HSE06+D3(BJ) run on TiVBr6 in No. 162 finished: calculated band-gap energy = 1.37 eV
PET-MAD-S 1.6 (machine-learned potential) run on Rb2SeCl6 in No. 225 finished: E_f = -1.35 eV per atom